Fe3Cu in No. 194 | LDA | net moment 1.1 μB per atom
URh2Ge2 in No. 139, +0.8% uniaxial strain along [100] | HSE06 | net moment 0.0 μB per atom
pyrochlore lanthanum stannate, -3% uniaxial strain along [001], other dimensions held | PBEsol | calculated smallest direct gap 2.928 eV [measured: unstrained La2Sn2O7 (pyrochlore, Fd-3m): band gap 4.5 eV]
CuAgSbO3 in Pc, at 5 GPa | HSE06 | calculated smallest direct gap 2.648 eV
cadmium orthogermanate in No. 55 | MN12-SX | calculated smallest direct gap 2.191 eV
Zr4N3 in No. 160, +1.6% biaxial strain in the (0001) plane | r2SCAN | calculated band gap 0.0 eV
La4IrRh3Au2 in Cm | r2SCAN | density of states within about 0.2 eV of the Fermi level 0.661 states/eV per atom
Sc2Ge3 in No. 71 | PBEsol | density of states within about 0.2 eV of the Fermi level 0.434 states/eV per atom
CrAu2Ni in No. 119, -2.4% uniaxial strain along [110] | PBEsol | mean transverse strain 0.707 %
Y5CN4 in No. 87 | PET-OMAD-S (machine-learned potential) | shear modulus (Hill average) 104.8 GPa | Young's modulus (Hill average) 255.6 GPa | elastic constant C11 294.4 GPa | elastic constant C12 77.64 GPa | elastic constant C13 79.06 GPa | elastic constant C33 306.1 GPa
Bi6Se4S2Te3 in P-1 | rev-vdW-DF2 | mean electron mass 0.13 electron masses
Ag2CuPO4 in No. 1, -0.8% uniaxial strain along [001] | r2SCAN | mean electron mass 0.94 electron masses
TaSn3S2Se6 in P3m1, at 1.5 GPa | r2SCAN+D3(BJ) | volume 23 Å³ per atom
Hg3S2Se in No. 186, +2% biaxial strain in the (0001) plane | MS0 | energy relative to the unstrained cell 5.848 meV/atom | mean in-plane stress, positive in tension 1.778 GPa
CrSn2 in No. 180 | PBEsol | net moment 0.8 μB per atom
Co3CuAl6 in No. 156 | MACE-MPA-0 (machine-learned potential) | volume 14 Å³ per atom
PSb2Te4 in No. 166 | r2SCAN+rVV10 | lowest optical phonon at the zone centre (negative if imaginary) 33.65 cm⁻¹
CaIn2SiO6 in No. 9, -3.6% biaxial strain in the (001) plane, other dimensions held | r2SCAN | calculated band gap 3.1 eV
Ta9Cu in No. 65 | GAM | density of states within about 0.2 eV of the Fermi level 1.213 states/eV per atom
TiNiCo6 in P4/mmm, P4/mmm order with 67% unlike pairs | WC (remark: doubtful: it includes the strain energy of another functional's geometry) | energy relative to the Fm-3m order -14.47 meV/atom
Sr2Fe3O5 in No. 65, on the lattice of Sr2Cu3O5 | r2SCAN | net moment 1.1 μB per atom
CaAl2Se2S2 in No. 81 | PET-OMat-S (machine-learned potential) | volume 26 Å³ per atom
Cu2Ag6In in Immm | r2SCAN+rVV10 | energy of formation 0.1 eV per atom
K2PdBr3Cl in No. 38 | PBEsol | onset of strong absorption (10 per μm) 2.900 eV | reflectance at 589 nm 13.73 % | refractive index at 589 nm 2.177 | extinction coefficient at 589 nm 0.024 | refractive index at 193 nm 1.882 | extinction coefficient at 193 nm 0.368
Co5Cu in P-6m2 | PBEsol | density of states within about 0.2 eV of the Fermi level 0.840 states/eV per atom | spin polarisation near the Fermi level -58.59 % | largest spin moment on one atom 1.599 μB
PuCo2Si2 in Fmmm, +0.75% uniaxial strain along [100] | PBEsol | density of states within about 0.4 eV of the Fermi level 1.737 states/eV per atom | largest spin moment on one atom 4.632 μB | energy relative to the unstrained cell 0.669 meV/atom | uniaxial stress, positive in tension 2.009 GPa
Cd3Be2Se4Te in R3m | r2SCAN+rVV10 | mean electron mass 0.14 electron masses
Mn2CoNi in No. 65 | OFR2 | calculated band gap 0.0 eV
Zr2Ti2Ru3N7 in No. 160 | PET-OMat-S (machine-learned potential) | elastic constant C44 145.1 GPa | Poisson's ratio (Hill average) 0.297 | longitudinal speed of sound in a polycrystal 7.424 km/s | transverse speed of sound in a polycrystal 3.986 km/s | elastic Debye temperature 607.5 K
Rh5Al3 in No. 65, on the lattice of Pd5Al3 | r2SCAN | mean distance to the nearest neighbour 2.617 Å | mean distance from the Rh site to its first shell of neighbours 2.753 Å
Pt3Se2 in No. 155 | r2SCAN | bulk modulus 132 GPa
Lu2SSe2 in No. 5 | HSE06 | calculated band gap 2.1 eV